[HSE06, of the electrons alone, at long wavelengths] BaCdTi2O6 in Fm-3m: linear birefringence = 0.000, index of refraction = 2.401
[AMSET without the carriers' screening of phonons (r2SCAN's bands fitted to HSE06's, with spin-orbit coupling)] TlCu3S2 in P-3m1, temperature: 900, bands: hse06, carriers: holes, doping: 19: AMSET-calculated hole mobility μ_h at 900 K = 3 cm2/V·s, hole drift mobility along the second-best axis at T = 900 K from AMSET = 4 cm2/V·s, POP share of the total hole scattering rate at 900 K (pure crystal) = 98 %, hole POP scattering rate at 900 K (undoped crystal) = 622.0 per ps, AMSET-calculated mobility at 900 K for a hole concentration of 10¹⁹ cm⁻³ = 3 cm2/V·s, AMSET electrical conductivity at 900 K for a hole concentration of 10¹⁹ cm⁻³ = 4 S/cm
[r2SCAN] CuAu2TaTe4 in P-42m, temperature: 600, phases: crystal: crystal volume V at T = 600 K from ab initio MD = 30.25 Å^3/atom
[r2SCAN] CaTi2SnO6 in R3, #146: r2SCAN electronic dielectric constant = 6.31
[PBEsol] Hf2TiSnB4 in R-3m, #166: calculated E_gap = 0.00 eV
[r2SCAN] Re8RuOs in Amm2: average volume per atom = 14.5 Å^3/atom
[r2SCAN+rVV10] ordered Mg0.25Zn0.75Sb2O4 in C222, #21: average volume per atom = 15.2 Å^3/atom
[r2SCAN+rVV10] GaGe2As in R3m, #160, temperature: 300: lattice contribution to the c-axis thermal conductivity at 300 K from Boltzmann transport theory at the r2SCAN level = 36.43 W/(m·K)
[r2SCAN] W2ReC3 in P-6m2, #187, (10-11) slab: specific surface energy = 3.54 J m⁻²
[r2SCAN with the coupling to phonons] YB in R-3m, #166: γ (r2SCAN, with SOC correction if any) = 7.36 mJ/(mol K²)
[TASK] In4Al2S9 in P63cm, #185: calculated offset of the lowest direct gap above the band gap from the TASK meta-GGA = 0.10 eV
[r2SCAN] AlSbO4 in Cmmm, #65, temperature: 300: LTC in the direction of easiest heat flow at 300 K from the phonon Boltzmann equation at the r2SCAN level = 58.44 W/(m·K), lattice contribution to the thermal conductivity at 300 K (directional average, single isotope per element, r2SCAN + BTE) = 44.43 W/(m·K), Γ_4ph/Γ_total of heat-carrying phonons at 300 K (r2SCAN, BTE) = 2.5 %, phonon mean-free-path at a normalised accumulated thermal conductivity of 0.5 at 300 K (Peierls–Boltzmann equation, r²SCAN) = 72.9 nm, lattice thermal conductivity along the a axis at 300 K from the Boltzmann transport equation with r2SCAN = 27.74 W/(m·K), κ_L along b at 300 K (r2SCAN, phonon BTE) = 45.69 W/(m·K)
[linear response in r2SCAN] SrCu2Be in R-3m, #166: electron-phonon coupling constant λ = 0.44
[G₀W₀@r2SCAN (with r2SCAN's spin-orbit coupling added)] Sr2Ga2O5 in Pbca, #61: calculated lowest direct G₀W₀ quasiparticle gap including SOC = 5.70 eV, lowest direct bandgap relative to the fundamental bandgap (one-shot GW with spin-orbit interaction) = 0.00 eV
[r2SCAN] ordered ZnHf0.5Ti0.5N2 in Pc, #7: calculated E_gap = 2.31 eV
[a fit to the RPA's screening (on r2SCAN's bands)] Al2HfTi2O9 in R-3c, #167: inverse screening radius = 1.46 Å⁻¹
[r2SCAN+rVV10] Ge3TeSe2 in Pnma: theoretical density = 5.49 g/cm3, energy relative to the most stable decomposition products = 48 meV/atom, cohesive energy = 3.48 eV per atom
[r2SCAN, for the best-conducting or the mean polarisation] LuTiN2 in R-3m, #166 (remark: above a zero of ε1 at 1.84 eV that is too damped to count): E_pl of the lowest plasmon mode (best-conducting or average polarization) = 15.07 eV
[r2SCAN] Nb2Mo in I4/mmm: average volume per atom = 17.1 Å^3/atom
[r2SCAN] K8SnSb4 in Fd-3m, #227: enthalpy of formation = -0.60 eV per atom
[r2SCAN] CaSn3S4 in R-3m, #166: enthalpy of formation = -0.89 eV per atom
[r2SCAN] CsCl-type CoAl: average volume per atom = 11.4 Å^3/atom
[HSE06] Lu2Pt2O7 in Fd-3m, #227: calculated minimum direct band gap = 3.87 eV, theoretical density = 11.10 g/cm3, energy relative to the most stable decomposition products = -134 meV/atom
[r2SCAN+U] K2Mn4FeAlO12 in C2/m: enthalpy of formation = -2.11 eV per atom